Simulation summary

| formula | system | theory | remark | result |
|---|---|---|---|---|
| O-deficient site (V_O) with added S close to the a-HfO₂/a-InGaZn₄O₇ interface | at a depth of 0.6 Å in amorphous InGaZn₄O₇ from interface 1 | HSE06 | one site in one model; a nearby site is lower; a lower state of another sort isn't counted; includes a wider rearrangement of the stack; a lower structure may be missing; the passivant doesn't stay bonded at the defect; an unsure charge correction; not checked against measurements | passivation reaction energy (negative if exothermic) exchanging atoms with orthorhombic S8 (Fermi level at mid-gap of amorphous InGaZn4O7) -2.76 eV; passivation reaction energy (negative if exothermic) from H2S, releasing H2 (Fermi level at mid-gap of amorphous InGaZn4O7) -2.33 eV |
| V_O–S complex near the m-HfO₂(001)/a-SiO₂ interface | 0.2 Å from interface 1 in m-HfO₂ | HISS | one site in one model; the defect moves or rebonds away from this site; not checked against measurements | passivation reaction energy (negative if exothermic) exchanging atoms with orthorhombic S8 (Fermi level at mid-gap of monoclinic HfO2) 1.49 eV; passivation reaction energy (negative if exothermic) from H2S, releasing H2 (Fermi level at mid-gap of monoclinic HfO2) 1.99 eV |